{"formula": "cubic Cs2HgCdCl6", "sg": "Fm-3m", "xc": "r2SCAN+rVV10", "crystal density [g/cc]": 4.54, "E_coh [eV per atom]": 2.83}
{"formula": "Sr2MgH6", "sg": "P-3m1", "case": "no spin", "xc": "r2SCAN", "crystal density [g/cc]": 3.15, "E_coh [eV per atom]": 2.69}